First-principles data

Al$_2$AsGe$_4$Y$_3$Zn$_2$(001) surface [P2/m]
functional: r²SCAN
surface formation energy: 0.83 J m-2